{"compound": "monoclinic hafnium oxide", "space_group": "P21/c, #14", "system": "defect pair of a La substitutional on Hf and a F substitutional on O", "method": "HSE06", "total magnetisation (charge state +1) [μ_B]": 1, "total magnetisation (charge state 0) [μ_B]": 0, "total magnetisation (charge state -2) [μ_B]": 0}